First-principles data

Formula; Space group; Case; Functional; Remark; Density of states N(E) averaged over approximately E_F ± 0.4 eV [states/eV per atom]; DOS spin polarization near E_F [%]; Largest local magnetic moment (spin contribution) [Bohr magnetons]; Energy relative to the P-62m ordering with 50% unlike pairs [meV per atom]
MnMg6As2; P-62m, #189; P-62m order with 42% unlike pairs; DFT (r2SCAN); not the ground state; 0.335; -10.26; 3.975; 25.57